Computed values

Compound; Space group; Case; Method; Remark; Result
bixbyite In2O3; Ia-3; S on O's site, charge +3, spin 1/2, about C1 symmetry, nucleus: In with 6 O at 2.11 to 2.22 Å, 4.84 Å from the atom with the most spin; r2SCAN on HSE06 geometries; this charge is never the stable one; "indium-115 quadrupole coupling constant eQV_zz/h -102 MHz; ∫(ρ↑ − ρ↓) dV over the atom's Voronoi cell 0.001 electrons"
indium gallium zinc oxide (InGaZnO4); P2/m, #10; Zn_Ga-Zn_Ga associate, Ga and Zn ordered in rows, charge +1, spin 3/2, about Cs symmetry, nucleus: In with 6 O at 2.15 to 2.23 Å, 6.59 Å from the atom with the most spin; HSE06; -; "indium-115 quadrupole coupling constant eQV_zz/h 181 MHz; electric field gradient asymmetry parameter 0.46; ∫(ρ↑ − ρ↓) dV over the atom's Voronoi cell -0.001 electrons; s-orbital spin population in the atom's PAW sphere -0.002 electrons; site-projected net spin of p character (PAW sphere) -0.001 electrons; N_d↑ − N_d↓ in the atom's PAW sphere 0.001 electrons"